* HfSb2 (Pnnm), r2SCAN structure, axes c < a < b: r²SCAN resistivity–mean free path product for transport along a, constant-λ approximation 134 ×10⁻¹⁶ Ω m², ρ₀λ product along b (constant mean free path approximation) 62.9 ×10⁻¹⁶ Ω m², c-axis ρ₀λ figure of merit in the constant-mean-free-path approximation 78.0 ×10⁻¹⁶ Ω m², ρ×λ figure of merit (constant mean free path, from the isotropic average of the conductivity tensor) 82.9 ×10⁻¹⁶ Ω m²
* SrCu2Si2 (I4/mmm), r2SCAN structure: PBEsol resistivity–mean free path product for transport along a, constant-λ approximation 14.1 ×10⁻¹⁶ Ω m², c-axis ρ₀λ figure of merit in the constant-mean-free-path approximation 10.1 ×10⁻¹⁶ Ω m², ρ×λ figure of merit (constant mean free path, from the isotropic average of the conductivity tensor) 12.5 ×10⁻¹⁶ Ω m²
* TiPt8 (I4/mmm), r2SCAN lattice parameters and atomic positions: LAK resistivity–mean free path product for transport along a, constant-λ approximation 7.94 ×10⁻¹⁶ Ω m², c-axis ρ₀λ figure of merit in the constant-mean-free-path approximation 7.07 ×10⁻¹⁶ Ω m², ρ×λ figure of merit (constant mean free path, from the isotropic average of the conductivity tensor) 7.62 ×10⁻¹⁶ Ω m²
* LuNiSn4 (Cmmm), r2SCAN cell and atomic positions, with b > c > a: HSE06 resistivity–mean free path product for transport along a, constant-λ approximation 13.3 ×10⁻¹⁶ Ω m², ρ₀λ product along b (constant mean free path approximation) 51.9 ×10⁻¹⁶ Ω m², c-axis ρ₀λ figure of merit in the constant-mean-free-path approximation 17.0 ×10⁻¹⁶ Ω m², ρ×λ figure of merit (constant mean free path, from the isotropic average of the conductivity tensor) 19.5 ×10⁻¹⁶ Ω m²
* hexagonal VB2: PBEsol (remark: not checked against measurements) resistivity–mean free path product for transport along a, constant-λ approximation 7.57 ×10⁻¹⁶ Ω m², c-axis ρ₀λ figure of merit in the constant-mean-free-path approximation 6.25 ×10⁻¹⁶ Ω m², product of bulk resistivity and electron mean free path, averaged over current directions, with constant mean free path 7.07 ×10⁻¹⁶ Ω m²
* CaPt2Ge2 (P4/nmm): TASK (remark: not checked against measurements; the lattice has imaginary phonons at 295 K in one or more functionals) resistivity–mean free path product for transport along a, constant-λ approximation 9.71 ×10⁻¹⁶ Ω m², c-axis ρ₀λ figure of merit in the constant-mean-free-path approximation 90.2 ×10⁻¹⁶ Ω m², product of bulk resistivity and electron mean free path, averaged over current directions, with constant mean free path 13.8 ×10⁻¹⁶ Ω m²
* Sc2Au2Sn (P4/mbm), r2SCAN lattice parameters and atomic positions: LAK resistivity–mean free path product for transport along a, constant-λ approximation 43.5 ×10⁻¹⁶ Ω m², c-axis ρ₀λ figure of merit in the constant-mean-free-path approximation 8.75 ×10⁻¹⁶ Ω m², ρ×λ figure of merit (constant mean free path, from the isotropic average of the conductivity tensor) 18.7 ×10⁻¹⁶ Ω m²
* beta-NbPd3 (Pmmn), r2SCAN structure, axes c < a < b: HSE06 resistivity–mean free path product for transport along a, constant-λ approximation 10.3 ×10⁻¹⁶ Ω m², ρ₀λ product along b (constant mean free path approximation) 60.5 ×10⁻¹⁶ Ω m², c-axis ρ₀λ figure of merit in the constant-mean-free-path approximation 33.9 ×10⁻¹⁶ Ω m², ρ×λ figure of merit (constant mean free path, from the isotropic average of the conductivity tensor) 20.9 ×10⁻¹⁶ Ω m²